Calculated properties

Hf9Cr4P [P63/mmc] was studied in PBE, where its formation energy equals -0.21 eV/atom.
indium gallium aluminum arsenide (InGaAlAs3) [#156] was studied in PBE, where its formation energy equals -0.32 eV/atom.